First-principles data

At the PBEsol on HSE06 geometries level, the Au-Mn pair ($\mathrm{Au_{Si}}$–$\mathrm{Mn_{i}}$) in diamond cubic Si in Fd$\bar{3}$m (charge -1, spin 5/2, about C3v symmetry, nucleus: Au with 4 Si at 2.33 to 2.43 Å and 1 Mn at 2.52 Å, part of the defect, 2.52 Å from the atom with the most spin) (remark: transition-metal guests' couplings missed their lab check; not a gapped ground state in this method; sensitive to the k-mesh) shows an isotropic part of the ¹⁹⁷Au hyperfine tensor of 5.13 MHz and a gold-197 anisotropic hf parameter b (A∥ = a + 2b) of -0.60 MHz.